1. zincblende boron nitride, Ti incorporated on the B sublattice, charge 0, spin 1/2, about D2d symmetry, nucleus: B with 4 N at 1.52 to 1.58 Å, 2.62 Å from the atom with the most spin, mean of 8 alike: HSE06 (remark: in a test radical the isotropic part was over 25% off the all-electron value) principal ¹¹B hyperfine value (smallest in size) 10.2 MHz, principal ¹¹B hyperfine value (middle in size) 10.8 MHz, principal ¹¹B hyperfine value (largest in size) 14.7 MHz, core-polarization part of the isotropic ¹¹B hyperfine coupling -0.47 MHz